[Mo(C5H7O2)(H2O)4]²⁺ complex in water, octahedral, quartet, ligand bound by 2 carbonyl O; ligand, in any protonation state: acetylacetonate by B3LYP-D4/C-PCM with 12 explicit outer waters -> average molybdenum–carbonyl O bond length 2.065 Å, mean bond length ⟨Mo–Ow⟩ 2.142 Å, number of solute–H···OH₂ hydrogen bonds to the outer waters 8, total number of HBs accepted from the outer solvating waters 2